Computed values

## SrCa$_2$(O$_2$)$_3$ (space group C2/c, no. 15)
G0W0 from r²SCAN, before the exciton results
computed G0W0 band gap without excitonic effects: 6.28 eV

## LiCdAlF$_6$ (space group P6$_3$22, no. 182)
vdW-DF-cx results
net spin moment: 0.00 Bohr magnetons per atom

## TiBeC (space group P6$_3$/mmc, no. 194)
r2SCAN results
net spin moment: 0.00 Bohr magnetons per atom

## Mg$_8$Hg$_3$TcTe$_{12}$ (space group P1, no. 1)
HSE06 results
computed electronic band gap: 1.91 eV

## Mg$_2$Pd$_4$InSn (space group R$\bar{3}$m, no. 166)
r2SCAN results
density: 8.82 g/cc
energy relative to competing phases: -3 meV atom⁻¹
cohesive energy: 3.87 eV/atom
DOS at E$_F$: 0.32 per eV per atom

## Sc4MgSb4Te (space group Immm)
r²SCAN+rVV10 results
ΔE$_f$: -1.05 eV/atom

## Sr$_5$Ru$_8$O$_{24}$(O$_2$)$_2$ (space group P$\bar{1}$, no. 2)
r2SCAN results
G-modulus: 27 GPa
E: 73 GPa

## Ba2MgH6 (space group P63mc)
HSE06 results
computed lowest direct bandgap: 4.35 eV
computed energy gap including spin-orbit interaction: 3.94 eV

## Mn$_3$B$_4$ (space group Immm, no. 71), double counting: fixed, kelvin: 600
r²SCAN+DMFT at 600 K with a fixed double counting, paramagnetic results
charge gap of the paramagnetic DMFT solution: 0.0 eV
maximum root-mean-square z component of the instantaneous local moment in DMFT: 2.27 μ_B
measured: Mn3B4 (Immm): band gap 0 eV (metallic, no gap)

## Na2BaTe2 (space group P-3m1), (01-13) surface
r2SCAN results
specific surface energy: 0.30 J/m²

## In$_{32}$Sb$_2$Te$_{15}$S$_{31}$ (space group Cm, no. 8)
HSEsol results
volume: 31.7 Å^3/atom

## NbXeF$_7$ (space group P2$_1$/c, no. 14)
r²SCAN+rVV10 results
volume: 17.1 Å^3/atom